Computed values

formula; system; method; remark; dipole moment change per cell upon adsorption (positive end outward = positive) [e Å]; zero-point vibrational energy correction to E_ads [eV]; harmonic-limit adsorption entropy at 250 °C, 1 bar [J/(mol K)]
amorphous Al2O3 with 7.2 OH per nm²; HfI4 adsorbed, 1.11 nm² cell; r2SCAN+rVV10; "includes a surface proton's move; one patch of a glass that a learned potential made; the slab has a lower form"; -0.98; 0.04; -212